First-principles data

We ran r2SCAN+rVV10 on Hf0.5Zr0.5O2 with the monoclinic P21/c structure and dual cation substitution by Al (12.5%) and W (6.25%) (0 GPa, Hf13Zr13Al4W2O64 quasirandom supercell, single configuration) and found that its average Born effective charge of Al is 3.41 e, its average Born effective charge of Hf is 5.19 e, its average Born effective charge of Zr is 5.21 e, its average Born effective charge of W is 6.38 e and its average Born effective charge of O is -2.52 e. We ran r2SCAN+rVV10 on wurtzite AlN with Mg on 16.7% of the cation sites and Si on 16.7% of the cation sites ((0001) film at +3% biaxial strain, one quasi-random Al32Mg8Si8N48 cell) and found that its mean basal-plane Born effective charge of Al (⊥ c) is 2.57 e, its Z*_33(Al), mean, with axis 3 along c is 2.74 e, its mean basal-plane Born effective charge of Mg (⊥ c) is 1.83 e, its Z*_33(Mg), mean, with axis 3 along c is 2.02 e, its mean basal-plane Born effective charge of Si (⊥ c) is 3.10 e and its Z*_33(Si), mean, with axis 3 along c is 3.17 e.